Calculated properties

When a-Sn$_{0.71}$Ga$_{0.16}$Zn$_{0.13}$O$_{1.79}$ is calculated with r2SCAN+rVV10 (remark: a learned potential made the glass; this method failed its lab check; its conductivities tend to be low), the 100 K thermal conductivity by the Allen-Feldman (AF) method is 0.435 W/(m K), the 150 K thermal conductivity by the Allen-Feldman (AF) method is 0.581 W/(m K), the 200 K thermal conductivity by the Allen-Feldman (AF) method is 0.682 W/(m K), the 250 K thermal conductivity by the Allen-Feldman (AF) method is 0.753 W/(m K), the 400 K thermal conductivity by the Allen-Feldman (AF) method is 0.865 W/(m K) and the 500 K thermal conductivity by the Allen-Feldman (AF) method is 0.899 W/(m K).

We ran r2SCAN+rVV10 on amorphous Ge30As5Se65 (remark: a learned potential made the glass; this method failed its lab check; its conductivities tend to be low) and found that its 100 K thermal conductivity by the Allen-Feldman (AF) method is 0.137 W/(m K), its 150 K thermal conductivity by the Allen-Feldman (AF) method is 0.147 W/(m K), its 200 K thermal conductivity by the Allen-Feldman (AF) method is 0.152 W/(m K), its 250 K thermal conductivity by the Allen-Feldman (AF) method is 0.155 W/(m K), its 400 K thermal conductivity by the Allen-Feldman (AF) method is 0.158 W/(m K) and its 500 K thermal conductivity by the Allen-Feldman (AF) method is 0.159 W/(m K).

We ran r2SCAN+rVV10 on a-Si$_{0.52}$N$_{0.34}$H$_{0.14}$ (2.393 g/cc) (remark: a learned potential made the glass; this method failed its lab check; its conductivities tend to be low) and found that its 100 K thermal conductivity by the Allen-Feldman (AF) method is 0.383 W/(m K), its 150 K thermal conductivity by the Allen-Feldman (AF) method is 0.562 W/(m K), its 200 K thermal conductivity by the Allen-Feldman (AF) method is 0.684 W/(m K), its 250 K thermal conductivity by the Allen-Feldman (AF) method is 0.768 W/(m K), its 400 K thermal conductivity by the Allen-Feldman (AF) method is 0.903 W/(m K) and its 500 K thermal conductivity by the Allen-Feldman (AF) method is 0.946 W/(m K).

We ran r2SCAN+rVV10 on a-S$_{34}$Sb$_5$Se$_{61}$ (remark: a learned potential made the glass; this method failed its lab check; its conductivities tend to be low) and found that its 100 K thermal conductivity by the Allen-Feldman (AF) method is 0.122 W/(m K), its 150 K thermal conductivity by the Allen-Feldman (AF) method is 0.127 W/(m K), its 200 K thermal conductivity by the Allen-Feldman (AF) method is 0.129 W/(m K), its 250 K thermal conductivity by the Allen-Feldman (AF) method is 0.130 W/(m K), its 400 K thermal conductivity by the Allen-Feldman (AF) method is 0.131 W/(m K) and its 500 K thermal conductivity by the Allen-Feldman (AF) method is 0.131 W/(m K).

We ran r2SCAN+rVV10 on a-Hf$_{0.7}$La$_{0.23}$Y$_{0.07}$O$_x$N$_y$ (N/(N+O) = 0.43) (remark: a learned potential made the glass; this method failed its lab check; its conductivities tend to be low) and found that its 100 K thermal conductivity by the Allen-Feldman (AF) method is 0.400 W/(m K), its 150 K thermal conductivity by the Allen-Feldman (AF) method is 0.529 W/(m K), its 200 K thermal conductivity by the Allen-Feldman (AF) method is 0.625 W/(m K), its 250 K thermal conductivity by the Allen-Feldman (AF) method is 0.694 W/(m K), its 400 K thermal conductivity by the Allen-Feldman (AF) method is 0.803 W/(m K) and its 500 K thermal conductivity by the Allen-Feldman (AF) method is 0.837 W/(m K).

When a-In$_{0.64}$Hf$_{0.19}$Si$_{0.17}$O$_{1.68}$ is calculated with r2SCAN+rVV10 (remark: a learned potential made the glass; this method failed its lab check; its conductivities tend to be low), the 100 K thermal conductivity by the Allen-Feldman (AF) method is 0.398 W/(m K), the 150 K thermal conductivity by the Allen-Feldman (AF) method is 0.518 W/(m K), the 200 K thermal conductivity by the Allen-Feldman (AF) method is 0.600 W/(m K), the 250 K thermal conductivity by the Allen-Feldman (AF) method is 0.657 W/(m K), the 400 K thermal conductivity by the Allen-Feldman (AF) method is 0.747 W/(m K) and the 500 K thermal conductivity by the Allen-Feldman (AF) method is 0.774 W/(m K).

When a-Ga$_{20}$Se$_{16}$Si$_{34}$Te$_{30}$ is calculated with r2SCAN+rVV10 (remark: a learned potential made the glass; this method failed its lab check; its conductivities tend to be low), the 600 K thermal conductivity by the Allen-Feldman (AF) method is 0.171 W/(m K).

When a-SiO$_x$N$_y$ (N/(N+O) = 0.67) is calculated with r2SCAN+rVV10 (remark: a learned potential made the glass; this method failed its lab check; its conductivities tend to be low), the 600 K thermal conductivity by the Allen-Feldman (AF) method is 1.58 W/(m K).